Crystal	Case	Functional	Remark	ΔE<sub>ads</sub> for the molecularly adsorbed state (negative = stable) [eV]
a-SiO<sub>2</sub> slab with 4.1 surface OH per nm²	MoOCl4 adsorbed on a full inhibitor layer of acetic acid (bound by AcOH + OH* → C2H3O2* + H2O; 3.4 per nm²), less one molecule per cell,, 1.45 nm² of surface per supercell	HSE06-D3(BJ)//r²SCAN+rVV10	not checked against measurements; one patch of a glass that a learned potential made; the slab has a lower form	-0.98
bare Ru(0001)	tricarbonyl(trimethylenemethane)ruthenium adsorbed on a full inhibitor layer of butanethiol (bound by BuSH → C4H9S* + ½ H2; 5.7 per nm²), less one molecule per cell,, 1.57 nm² cell	rev-vdW-DF2//r²SCAN+rVV10	not checked against measurements; the adsorbed precursor has a lower state, perhaps behind a barrier	-0.46